crystal; space group; system; method; result; expt.
MoSSe; P-6m2; -; PBE+D3(BJ); "ρ_calc 6.206 g/cm³; avg. NN distance rNN 2.464 Å; cell length a 3.211 Å; lattice parameter c 12.41 Å; average nearest-neighbor distance at the 6-coordinate Mo site 2.464 Å"; -
fcc molybdenum; -; -; LDA; "ρ_calc 10.40 g/cm³; avg. NN distance rNN 2.787 Å; cell length a 3.942 Å; average nearest-neighbor distance at the 12-coordinate Mo site 2.787 Å"; Mo (Im-3m): density = 10.22 g/cm³ (at STP)
tetragonal barium titanium oxide; P4mm, #99; -; r2SCAN; "ρ_calc 5.967 g/cm³; avg. NN distance rNN 2.085 Å; cell length a 3.972 Å; lattice parameter c 4.113 Å"; density = 6.04 g/cm³, a = 3.994, c = 4.022 Å (tetragonal, polycrystal, X-ray diffraction)
cubic perovskite CsCdF3; Pm-3m; -2% biaxial strain in the (001) plane; PBEsol; "ρ_calc 5.815 g/cm³; avg. NN distance rNN 2.381 Å; shortest bond length from Cs to its first coordination sphere 3.089 Å; maximum first-shell bond length around cesium 3.145 Å; (001) out-of-plane strain 1.509 %"; unstrained CsCdF3 (perovskite (cubic), Pm-3m): density = 5.639 g/cm³ (298 K, X-ray)
Fe3Co2Mn intermetallic; Cmmm, #65; -; PBE; "ρ_calc 8.208 g/cm³; avg. NN distance rNN 2.458 Å; cell length a 4.036 Å; lattice parameter b 12.10 Å; lattice parameter c 2.819 Å; average nearest-neighbor distance at the 14-coordinate Mn site 2.626 Å"; -
GeHf5N8; I-4; -; PBE; "ρ_calc 8.672 g/cm³; avg. NN distance rNN 1.988 Å; cell length a 7.553 Å; lattice parameter c 7.231 Å; average nearest-neighbor distance at the 4-coordinate Hf site 2.059 Å"; -
BiNbSe4 (bismuth niobium selenide); Cmmm, #65; -; PBE; "ρ_calc 5.946 g/cm³; avg. NN distance rNN 2.634 Å; cell length a 9.384 Å; lattice parameter b 9.508 Å; lattice parameter c 3.867 Å; average nearest-neighbor distance at the 6-coordinate Bi site 2.914 Å"; -
Pd3Fe intermetallic; C2/m, #12; -; PBE; "ρ_calc 10.59 g/cm³; avg. NN distance rNN 2.686 Å; cell length a 9.111 Å; lattice parameter b 2.774 Å; lattice parameter c 4.753 Å; β angle of the conventional unit cell 101.7 degrees"; -